With DFT-r2SCAN, we obtain for Si migration by the interstitial mechanism in WN (Pm-3m) (remark: a structure wasn't relaxed in its final electronic state) a Bader charge on Si in the most stable configuration of 3.21 e, a magnetic moment of Si in the lowest-energy state of 0.0 Bohr magnetons, a relaxation volume in the lowest-energy state of 8.0 Å³ and a minimum Si-N distance in the ground state of 1.87 Å.
With a collision-limit estimate on PBE0-D3(BJ) with Lindemann falloff, we obtain for the gas-phase reaction AlCpCl2 → AlCl2 + Cp (remark: not checked against measurements) a log10(k_max / s⁻¹) at 300 °C in 100 Pa N2, with k_max an upper bound on the rate constant of -10.9.
Calculations on a t-ZrO2 (101) slab in vacuum (P42/nmc, 5 cation layers) (indexed on a 3.6 × 3.6 × 5.2 Å cell, with 1 HF taken up on each face per 45 Å² cell) with PBEsol on r2SCAN+rVV10 geometries (remark: not checked against measurements) yield a surface energy per unit area (mean of both faces, relative to the crystal and free HF at 0 K) of 0.43 J m⁻², an E_rel w.r.t. monoclinic P21/c bulk and HF(g) at 0 K of 200.7 meV per cation, a ΔE_bulk of the parent phase relative to the m-phase (P21/c) of 78.7 meV per cation and an E_ads per HF on the clean slab (negative if exothermic) of -2.160 eV.
Calculations on the gas-phase reaction AlMe2(OtBu) → AlMe2(OH) + Me2C=CH2 with PBE0-D3(BJ) (remark: not checked against measurements) yield a ΔH‡_298K for a single step of 247.6 kJ mol⁻¹ and a ΔS^‡ for one step at 298 K, 1 bar of 9 J/(mol K).
With HSE06-D3(BJ)//r2SCAN+rVV10, we obtain for the reaction GeH4(g) → GeH3* + H* (dissociative adsorption) at two neighbouring rebonded atoms at a step's foot (bare Ge and bare Ge) on otherwise hydrogen-terminated Si(001) 2x1 surface with rebonded SB-type steps (4.73 nm² cell) (remark: r2SCAN+rVV10 missed its lab check on barriers) a transition-state energy relative to the adsorbed state of 0.16 eV, a ΔETS with reactants at infinite separation as reference of -0.25 eV and a reverse barrier of 2.00 eV.
With scalar-relativistic r2SCAN, we obtain for a neutral H atom interacting with a neutral Sr atom in vacuum (lowest electronic state found, spin-unrestricted) a mean-square total spin ⟨S²⟩ at a distance of 0.25 Å of 0.75, a mean-square total spin ⟨S²⟩ at a distance of 0.3 Å of 0.75, a mean-square total spin ⟨S²⟩ at a distance of 0.35 Å of 0.75, a mean-square total spin ⟨S²⟩ at a distance of 0.4 Å of 0.75, a mean-square total spin ⟨S²⟩ at a distance of 0.45 Å of 0.76 and a mean-square total spin ⟨S²⟩ at a distance of 0.5 Å of 0.76.
With harmonic transition-state theory on rev-vdW-DF2, we obtain for (CH3)3CNH2* → CH3C(CH2)(CH3)NH2* + H* on Ir(111) precovered with 11.6 F/nm² (1.03 nm² cell) (remark: this method missed its lab check on clean surfaces' barriers; any barrier to entering the layer is left out; may be too fast, as any rise to the separated fragments isn't counted) a log10 of the reactive sticking coefficient at 300 °C, neglecting site blocking by the layer of 0.0.
With HSE06 on r2SCAN+rVV10 geometries, we obtain for Pca2_1 HfO2:Y with 6.25% Y on the cation sublattice and 1.56% compensating plus 3.12% uncompensated V_O on the O sublattice (stress-free, one quasi-random Hf30Y2O61 cell, lowest unconstrained path found for polarization reversal in 32 formula units) (remark: an electronic state is unsure; the saddle is unconfirmed) a computed energy gap (at the transition state) of 1.53 eV.
Calculations on Hg on Hf's site in monoclinic HfO2 (P21/c) (charge -2, atom: O with 2 Hf at 1.96 to 2.05 Å and 1 Hg at 2.22 Å, 2.2 Å from the defect) with HSE06 ΔSCF on r2SCAN geometries (remark: such values missed their lab check) yield an O 1s core-level shift relative to the same site in the perfect crystal of -1.00 eV and an O 1s core-level binding energy shift relative to the average over O sites in the perfect crystal of -1.26 eV.
Calculations on CaCu5-type Cu5La (P6/mmm, hexagonal) with r2SCAN + Boltzmann transport (remark: this method missed its lab check; the phonons aren't converged) yield an electron-phonon resistivity at 373 K along [100] of 41.7 uOhm cm, an electron-phonon resistivity at 373 K along [001] of 18.8 uOhm cm and a phonon-limited electrical resistivity at 373 K, averaged over directions of 29.7 uOhm cm.
With ωB97X-D3(BJ), we obtain for gaseous Ru(PhEt)(cod)⁺ (doublet, cation of: (1,5-cyclooctadiene)(ethylbenzene)ruthenium) a center-to-ligand d_min(Ru–C) of 2.180 Å, a longest center-to-ligand Ru–C distance of 2.306 Å and a PhEt-Ru-cod angle of 164 degrees.
With ωB97X-D3(BJ), we obtain for gaseous Ru(CO)3(NH3) (name: amminetricarbonylruthenium) a zero-point vibrational energy of 1.747 eV.
Calculations on the reaction Mo(CO)6 → Mo(CO)5* + CO at a full inhibitor layer of pivalic acid (bound by tBuCOOH + OH* → C5H9O2* + H2O; 3.6 per nm²), less one molecule per cell, on amorphous Al2O3 with 7.2 OH/nm² (1.11 nm² cell) with r2SCAN+rVV10 (remark: one patch of a glass that a learned potential made; the slab has a lower form) yield a Bader charge of the reacting O atom at the transition state of -1.42 e, a Bader charge of the reacting Mo atom at the transition state of 1.43 e and a Bader charge of the reacting C atom at the transition state of 1.18 e.
Calculations on the reaction Ni(CH2CHCH2)2(g) + 2 SiH4(g) → NiSi2(s) + 3 C2H2(g) + 6 H2(g) with ωB97M(2) with measured sublimation enthalpies and rev-vdW-DF2's formation energy of the solid (remark: the same calculation in ωB97M-V missed its lab check) yield a 298 K reaction enthalpy of 5.02 eV.
Calculations on tricarbonyl(trimethylenemethane)ruthenium adsorbed on amorphous SiO2 with 4.1 OH/nm² (1.45 nm² cell) with r2SCAN+rVV10 (remark: one patch of a glass that a learned potential made; the reference surface relaxed to a lower form; the slab has a lower form) yield a shortest adsorbate–surface O–H distance (O of the adsorbate, H of the surface) of 2.04 Å and a net Bader charge of the adsorbed molecule of 0.04 e.
Calculations on the reaction Hf(NMe2)4 → C8H23HfN4* + H* (by C-H scission; Hf(NMe2)4 = tetrakis(dimethylamido)hafnium) at a full inhibitor layer of ethanol (bound by EtOH → C2H5O* + ½ H2; 4.7 per nm²), less one molecule per cell, on clean Cu(111) (1.48 nm² cell) with r2SCAN+rVV10 (remark: not checked against measurements; the inhibitors move aside, over an unknown barrier) yield an adsorbed-product state energy with respect to the isolated reactants of 0.10 eV.
Calculations on Sn3PdSr (I4mm, tetragonal) (r2SCAN structure) with LAK + Boltzmann transport with a constant mean free path (remark: the same calculation in r2SCAN missed its lab check) yield an apparent carrier conc. n_Hall at 295 K (from magnitude of avg. RH) of 4.70 ×10²² cm⁻³ and a Hall mobility at 295 K divided by the mean free path in nm of 0.691 cm²/Vs.
With DFT-HSE06, we obtain for Rh3La4 (I-43d, cubic) (r2SCAN structure) a vF (Fermi-surface average) of 3.45 ×10⁵ m/s.
Calculations on the reaction CC(O)O* → CO2* + C* on Rh(211) with harmonic transition-state theory on rev-vdW-DF2 (remark: this method missed its lab check on barriers) yield a log₁₀ of the forward rate constant kf (s⁻¹) at 200 °C of 5.0, a log₁₀ of the forward rate constant kf (s⁻¹) at 300 °C of 6.6, a log₁₀ of the forward rate constant kf (s⁻¹) at 400 °C of 7.7 and a log10 of the reverse rate constant in s⁻¹ at 300 °C, per site at unit coverages of 3.1.
Calculations on the type-B ledge (close-packed, with a triangular microfacet as its riser) on the (111)-oriented surface of cobalt disilicide (fluorite structure, unreconstructed, terrace ending in a whole Si-Co-Si layer, one layer high, from the vicinal (331) surface with terraces 7.6 Å wide, lowest-energy edge termination in PBEsol at midway chemical potentials, whose least coordinated atom is Co with 6 neighbours, stoichiometric) with LDA on rescaled PBEsol geometries (remark: the same calculation in r2SCAN+rVV10 missed its lab check) yield a step formation energy E_step per unit cell along the step of 675 meV and a step energy per unit length of 180.6 meV/Å.
With DFT-r2SCAN, we obtain for boron-doped wurtzite Al0.75Sc0.25N (8.33% of cation sites) (stress-free, one quasi-random Al32Sc12B4N48 cell) a static relative permittivity εr normal to c at constant strain of 9.72 and a static dielectric constant parallel to c at constant strain, ε∥^S of 12.16.
With r2SCAN+rVV10 on rescaled rev-vdW-DF2 geometries, we obtain for Sn in place of one Ni atom in the top plane of the ferromagnetic Ni(111) surface (remark: the same calculation in rev-vdW-DF2 missed its lab check on pure metals) a substitution energy (Sn taken from solid α-Sn, Ni returned to ferromagnetic solid Ni) of -1.50 eV and a segregation energy E_seg with respect to the same type of site at a depth of 4.0 Å (negative if this site is favoured) of -1.66 eV.
Calculations on the H_i defect in aluminium nitride (charge -1, no free-carrier scattering, 1e20 defects/cm³, averaged over directions) with r2SCAN + T-matrix and Boltzmann transport (remark: this method missed its lab check on dopants that give free carriers; the defect's scattering is probably a little low) yield a lattice thermal conductivity at room temperature with defect scattering from force-constant changes only (defect mass neglected) of 267 W m⁻¹ K⁻¹.
With DFT-r2SCAN, we obtain for the bcc W(110) / δ-Ni2Si(010) junction (listed from the bottom up, matched at 9:2 surface cells, strained by up to 2.1%, each crystal's close-packed rows turned from the last one's by 6°) (remark: this method missed its lab check; an idealized interface) a work of adhesion of Ni2Si on W of 4.46 J m⁻².
With HSE06 (partly with r2SCAN force constants) + T-matrix and Boltzmann transport, we obtain for the Si_In defect in indium monophosphide (charge +1, no free-carrier scattering, 1e20 defects/cm³, 300 K, relaxation-time approximation) (remark: the same calculation in r2SCAN missed its lab check on dopants that give free carriers; the defect's scattering is probably a little low) a phonon frequency f_50 at 50% of the accumulated κph of 1.3 THz and a mean free path below which phonons carry 50% of the heat of 590 nm.
Calculations on a regular C-C bond near the interface of SiO2 with the (0001) and (000-1) faces of 4H-SiC (model 4) (1.1 Å into the 4H-SiC from interface 1, the Si face, (0001), of 4H-SiC against SiO2, total charge 0, reaction: C-C + H2 → C-H + H-C) with r2SCAN+rVV10 + transition-state theory with a kT/h prefactor (remark: one path at one site in one model; not checked against measurements) yield a decadic logarithm of the forward rate constant in 1/s, corrected for zero-point energy, at 125 °C of -29.2, a decadic logarithm of the forward rate constant in 1/s, corrected for zero-point energy, at 400 °C of -11.8, a log10(k_rev/s⁻¹) with zero-point energy correction at 125 °C of -28.4 and a log10(k_rev/s⁻¹) with zero-point energy correction at 400 °C of -11.3.
Calculations on the gas-phase dissociative electron attachment e⁻ + InH(NMe3) → InH⁻ + NMe3 with PBE0-D3(BJ)//ωB97X-D3(BJ) (remark: not checked against measurements) yield a thermochemical threshold Eth(0 K) of 0.16 eV.
Calculations on regular Si–Si pair bond in the near-interface region of Si4O5N2 on Si(001) (1.0 Å into the Si from interface 1, total charge 0, reaction: Si-Si + H2O → Si-OH + H-Si) with HSE06 + transition-state theory with a kT/h prefactor (remark: one path at one site in one model; not checked against measurements) yield a decadic logarithm of the forward rate constant in 1/s, corrected for zero-point energy, at 125 °C of -12.3, a decadic logarithm of the forward rate constant in 1/s, corrected for zero-point energy, at 400 °C of -1.7, a log10(k_rev/s⁻¹) with zero-point energy correction at 125 °C of -9.6 and a log10(k_rev/s⁻¹) with zero-point energy correction at 400 °C of -0.2.
Calculations on a Si dangling bond (backed by three Si, a centre of the Pb family) near the interface of SiO2 on strained Si0.75Ge0.25(110), lattice-matched in-plane to Si (0.9 Å into the Si0.75Ge0.25 from interface 1, total charge 0, reaction: Si• + H2O → Si-OH + H) with RPBE + transition-state theory with a kT/h prefactor (remark: one path at one site in one model; the bonds that change differ from those named; the released atom ends up bonded, not free; not checked against measurements) yield a log10(k_rev/s⁻¹) with zero-point energy correction at 125 °C of 7.0 and a log10(k_rev/s⁻¹) with zero-point energy correction at 400 °C of 9.7.
With r2SCAN+rVV10, we obtain for P42/nmc ZrO2 containing 1.56% uncompensated V_O per O site (clamped to the polar phase's (001) plane at +2% biaxial strain, in its own lowest orientation, Zr32O63 cell) (remark: the tetragonal cell is distorted, and is tetragonal only on average) a unit-cell volume per cation site of 35.22 Å³ and a mean of the two in-plane normal stresses (positive in tension) of 0.5 GPa.
With detailed balance with unit sticking on optB88-vdW//rev-vdW-DF2, we obtain for MoF4 adsorbed on the Si-terminated (10-11) surface of hexagonal MoSi2 (remark: the same calculation in rev-vdW-DF2 missed its lab check on binding energies; the surface itself rearranges) a base-10 logarithm of the desorption rate constant in s⁻¹ at 200 °C of -8.5, a base-10 logarithm of the desorption rate constant in s⁻¹ at 300 °C of -3.6 and a base-10 logarithm of the desorption rate constant in s⁻¹ at 400 °C of -0.2.
Calculations on a Si atom (in ClH2Si; bonded to 2 H and Cl, and to Si of the surface) of reacted SiH2Cl2 (split into ClH2Si (on Ni and Si) and Cl (on Si)) on bare NiSi(010), in the setting Pnma, whose b is the shortest axis (coverage 0.89 per nm²) with RPBE ΔSCF on r2SCAN+rVV10 geometries (remark: its lab check passed, but had no case like this; the thin slab distorts; the surface is metastable, as it has a lower form; other products may be lower) yield a Si 2p3/2 core-level binding energy relative to EF (calibrated against one experimental peak) of 100.67 eV and a binding energy offset of the silicon 2p3/2 photoemission peak from the substrate's own peak of 1.00 eV.